DFT results

Calculations on Zn on the N site in cubic ZrN (zirconium nitride) (Fm-3m) with optB86b-vdW on r²SCAN geometries (remark: not checked against measurements) yield a Zn impurity formation energy, referenced to bulk Zn and N2 of 6.62 eV.
Calculations on Li-Nb co-doped wurtzite GaN with 8.33% Li and 8.33% Nb on the cation sites (unstressed single-domain crystal, disorder represented by a single Ga40Li4Nb4N48 quasirandom cell) with r2SCAN (remark: the same calculation in r2SCAN+rVV10 missed its lab check) yield a piezoelectric charge coefficient (d33) of 3.6 pm/V, a piezoelectric charge coefficient (d31) of -1.7 pm/V, a piezoelectric charge coefficient (d15) of -2.4 pm/V and a thin-film piezoelectric coefficient d33,f along c, substrate-clamped of 2.56 pm/V.
With r²SCAN+rVV10//rev-vdW-DF2, we obtain for the TaN(10-11) surface reaction Ta(NH3)I5* → Ta(NH2)I5* + H* (ε phase, N-terminated slab) (remark: this method puts whole depositions too far uphill) a ΔE of reaction with adsorbates at infinite separation of -0.97 eV.
With ωB97M-V//ωB97X-D3(BJ), we obtain for the unimolecular gas-phase decomposition of TiCl3(O2CH) to TiCl3 + O2CH (remark: not checked against measurements) a ΔE_diss(0 K) of 3.82 eV.
Calculations on the aqueous equilibrium [LaF4(H2O)3]⁻ + F⁻ ⇌ [LaF5]²⁻ + 3 H2O with r²SCAN-D4/SMD//B3LYP-D4 with no outer waters (remark: the same calculation in ωB97M-V/SMD missed its lab check; the method's mean absolute error on like measurements is 8.8 log units) yield a lg K for complex formation at 25 °C of 10.1.
Calculations on the vacancy-mediated Si self-diffusion jump in hexagonal TaSi2 (tantalum disilicide) (P6_222) (jump distance 2.55 Å, fractional displacement (0.32, 0.16, 0.33)) with RPBE + a wind-force scattering model (remark: the same calculation in r2SCAN missed its lab check; its sign is often wrong in transition metals) yield an electromigration wind-force coefficient K, Z*_wind × ρ, with j parallel to the jump vector (negative = force in the direction of electron flow) of -84 μΩ-cm.
Calculations on the gas-phase reaction [Cu(NEt2)]2 → 2 Cu(NEt2) with a collision-limit estimate on ωB97M-V//PBE0-D3(BJ) (remark: not checked against measurements; unsure, as CCSD(T) disagrees) yield a log₁₀ of the upper-bound high-pressure-limit rate coefficient in s⁻¹ at 200 °C of -7.6, a log₁₀ of the upper-bound high-pressure-limit rate coefficient in s⁻¹ at 300 °C of -2.8 and a log₁₀ of the upper-bound high-pressure-limit rate coefficient in s⁻¹ at 400 °C of 0.5.
With RPBE on rescaled rev-vdW-DF2 geometries, we obtain for Mn in place of one Al atom 4.7 Å below the Al(111) surface (remark: the same calculation in rev-vdW-DF2 missed its lab check on pure metals) a substitutional defect formation energy E_f (μ_Mn from the isolated atom, μ_Al from the elemental solid) of -3.69 eV.
With B3LYP-D4/C-PCM with no outer waters, we obtain for the [HfF3(OH)2(H2O)]⁻ anion in water (six-coordinate octahedral, total spin 0) a maximum harmonic vibrational wavenumber of 3846 cm^-1.
With r²SCAN+rVV10, we obtain for the reaction Nb-O + H2O → Nb-OH + H-O of one molecule with one Nb-O bond in amorphous Nb2O5 network (one bond selected for low ETS, r = 3.99 Å, CN(attacked Nb) = 6 O, CN(leaving O) = 2 Nb, θ(Nb–O–Nb) = 55° and 167° relative to the bond) (remark: this method missed its lab check on reaction energies; a learned potential made the glass; other bonds change too; the search is unsure in glasses with a metal; the molecule splits at another bond first; the attacked bond doesn't fully break; counted from a lower form of the glass) a reaction free energy ΔG (T = 25 °C, p = 1 bar for each gas) of -0.56 eV, a reaction free energy ΔG (T = 400 °C, p = 1 bar for each gas) of 0.06 eV and a reaction free energy ΔG (T = 900 °C, p = 1 bar for each gas) of 0.84 eV.
Calculations on the B2(a) → 2 B(a) step on a CoSi2(111) slab with Si termination with rev-vdW-DF2 (remark: this method missed its lab check; the saddle has no imaginary mode on a rigid slab; the barrier may be too low, as DFT didn't follow the whole path) yield an Ea from the adsorbed reactant of 1.63 eV.
With ωB97X-D3(BJ), we obtain for gaseous GaMe(OAc)⁻ (singlet, anion of: (acetato)(methyl)gallium) a vibrational zero-point energy of 2.309 eV.
Calculations on SiH2Cl2 adsorbate on a substrate-free WSe2 monolayer (0.66 intact molecules per nm²) with r²SCAN+rVV10 yield a nearest nonbonded approach of adsorbate Si to surface Se of 3.74 Å, a largest change in Si-Cl bond length on adsorption of 0.002 Å and a largest change in Si-H bond length on adsorption of -0.001 Å.
With r²SCAN+rVV10, we obtain for an unsupported 2-cation-layer HfO2 (100) slab cleaved from the monoclinic P21/c phase (zero adsorbate coverage) (remark: not checked against measurements) a vertical distance from cation layer 1 to cation layer 2, counted from the surface and averaged over the upper and lower faces of 2.085 Å.
With optB88-vdW//rev-vdW-DF2, we obtain for the reaction Mo(CH2CHCH2)Cp(CO)2* + O* → Mo(CH2CCH2)Cp(CO)2* + OH* on Mo(111) (remark: this method puts whole depositions too far uphill) a ΔE of reaction with adsorbates at infinite separation of -0.90 eV.
With r²SCAN+rVV10, we obtain for the reaction Si-O + H2O → Si-OH + H-O of one molecule with one Si-O bond in Si40O70 model of amorphous SiOₓ with x = 1.75 (in the reactant complex for cleavage of one typical Si–O bond (length 1.62 Å, Si–O–Si angle 127°, Si center bound to 4 O, departing O to 2 Si)) (remark: the glass is a bond-switching model) a Bader effective charge of the Si being attacked of 3.25 e, a partial charge (Bader) on the leaving O of -1.63 e, an atoms-in-molecules (AIM) net charge of the molecule's oxygen of -1.24 e and a Bader effective charge of the H atom that undergoes transfer of 0.60 e.
Calculations on orthorhombic Al6Re (Cmcm) (monocrystalline with (101) top facet, current flow in the plane of that facet and normal to [010], zero surface specularity) with r²SCAN + a Boltzmann size-effect model (remark: not checked against measurements; its bulk resistivity comes from a calculation that missed its lab check) yield a resistivity of a 5 nm wide square wire at 295 K of 140 μΩ-cm, a resistivity of a 10 nm wide square wire at 295 K of 98.7 μΩ-cm and a resistivity of a 20 nm wide square wire at 295 K of 78.1 μΩ-cm.
Calculations on the H interstitial in CdTe (cadmium telluride) (charge +1, C3v symmetry, local vibrational mode: the highest of 2, mainly a stretch of Te-H) with PBEsol at r²SCAN's lattice yield an ω_harm (64-site cell, 1 k-point) of 1900 cm^-1.
Calculations on *CH3N(CH3)CHCN(CH3)CH3 + *O → *CH3N(CH2)CHCN(CH3)CH3 + *OH on Co(0001) with rev-vdW-DF2 (remark: this method missed its lab check) yield an activation energy relative to the separately adsorbed reactants of 1.29 eV.
Calculations on a free-standing (100) slab of polar orthorhombic (Pca21) HfO2 with 6 cation layers (polar axis c, 1×2 cell, bare, doped with 1 Al for Hf and 1 interstitial H per 51 Å² cell, dopants in the second cation layer) with r²SCAN+rVV10 (remark: not checked against measurements; includes a lasting rearrangement of the host) yield an energy of solution of aluminum from corundum and H2O, forming monoclinic HfO2 of -0.365 eV per Al and a ΔE_vac(doped) − ΔE_vac(undoped) with ΔE_vac taken as dopant-side face minus far face of 0.24 eV.
With HSE06//r²SCAN+rVV10, we obtain for the reaction OH(surface) + HCl(g) → Cl(surface) + H2O(g) on rearranged hydroxyl-terminated (OH) hexagonal La2O3(0001) slab in which Cl atoms replace 2.5 OH groups per nm² (1.20 nm² supercell) (remark: not checked against measurements) a ΔEr averaged over coverage from 0 to this value of -1.08 eV and a mean ΔE_rxn from 0.8 nm⁻² up to this coverage of -0.93 eV.
With optB88-vdW on rev-vdW-DF2 geometries, we obtain for an ordered monolayer of the carboxylic acid C19H38O2 (R-COOH → RCOO* + ½ H2, R = octadecyl) on clean Au(111) (surface density 5.49 molecules per nm², 2 in each cell) (remark: not checked against measurements; without the herringbone reconstruction) a per-molecule reaction energy ΔEr (from the uncoated surface and gaseous reactant, ΔEr < 0 favorable) of -1.97 eV.
With r2SCAN, we obtain for an O atom (bonded to 4 Zn at 1.89 to 2.40 Å) in amorphous phase of In-Ga-Zn-O with 1:1:2 cation stoichiometry (quenched sample no. 2, free of defects) (remark: such values missed their lab check; a learned potential made the glass) a ¹⁷O quadrupole coupling C_Q (eQV_zz/h) of 1.06 MHz and an electric field gradient asymmetry parameter of 0.74.
With RPBE//rev-vdW-DF2, we obtain for C2H2 adsorbed on the Al/Co termination of CoAl(110) (remark: the same calculation in rev-vdW-DF2 missed its lab check on binding energies) a harmonic Gibbs free energy of adsorption at 10 Pa and 200 °C of -1.05 eV, a harmonic Gibbs free energy of adsorption at 10 Pa and 300 °C of -0.79 eV and a harmonic Gibbs free energy of adsorption at 10 Pa and 400 °C of -0.54 eV.
With r²SCAN+rVV10//rev-vdW-DF2, we obtain for the reaction AlClI* → AlCl* + I* on Al-terminated γ-TiAl(110) (remark: this method puts whole depositions too far uphill; the slab's lower magnetic state isn't used) a ΔE of reaction with adsorbates at infinite separation of 0.18 eV.
With r²SCAN on r²SCAN+rVV10 geometries, we obtain for a proton bound to N at the 180° domain wall on (21-30) in wurtzite GaN (an IDB* with a kink every 2½ cells, whose step moves those kinks, charge +1, one defect per 87 Å² of wall) (remark: not checked against measurements) a domain-wall motion barrier without the defect, for the same wall area of 1.135 eV.
With scalar-relativistic r²SCAN, we obtain for an isolated pair of neutral Zn and Cs atoms (lowest electronic state found, positive if the Cs end is positive) a dipole moment function μ(R) at R = 3.5 Å of 0.89 D and a dipole moment function μ(R) at R = 3.75 Å of 1.29 D.
With r2SCAN, we obtain for Ca-Ti co-doped wurtzite AlN with 8.33% Ca and 8.33% Ti on the cation sites ((0001) film, equibiaxial strain 0%, one SQS realization, cell contents Al40Ca4Ti4N48) (remark: not checked against measurements) an a-axis length of 3.184 Å and a lattice parameter c of 5.028 Å.
With r²SCAN+rVV10, we obtain for Mg-Zr co-doped wurtzite GaN with 16.7% Mg and 16.7% Zr on the cation sites (unstressed single-domain crystal, disorder represented by a single Ga32Mg8Zr8N48 quasirandom cell) a frozen-ion piezoelectric constant e33 of -0.80 C m⁻², an e33 − e33^(0), with e33^(0) the clamped-ion term of 2.63 C m⁻² and a clamped-ion elastic modulus C33 of 380 GPa.
Calculations on an O atom (bonded to 3 In and 1 Zn; to 3 In without the defect; 2.83 Å from the defect) at interstitial H (charge -1; as H on metal; nearest metals Zn at 1.8 Å, In at 1.8 Å, Ga at 2.3 Å, Zn at 2.6 Å and In at 3.5 Å) in amorphous phase of In-Ga-Zn-O with 3:1:2 cation stoichiometry with LAK on r²SCAN geometries (remark: such values missed their lab check; a learned potential made the glass; usually not the lowest form at this charge; the sign means little, as η is near 1) yield a ¹⁷O quadrupole coupling C_Q (eQV_zz/h) of -3.29 MHz.
Calculations on perovskite-type SrTiO3 in which barium replaces 1 of the strontium atoms in 4 formula units (Pm phase under (111) epitaxial strain of +2%) with DD-PBE0 on r²SCAN+rVV10 geometries (remark: not checked against measurements; for one orientation of the dopants) yield a calculated band-gap energy of 3.71 eV.
Calculations on Co on the Hf site in monoclinic HfZrO4 (HZO) (Pc) (total spin moment of 4 μB in the +1 charge state and 5 μB in the 0 charge state, with a metastable structure in the +1 charge state) with r2SCAN (remark: the same atoms are lower as another defect; may be a broken-symmetry spin state; a lower electronic state was found; the spin is unsure; such energies were too low in their lab check) yield a vertical PL energy, conduction band electron captured by the defect at q = +1 of 3.30 eV.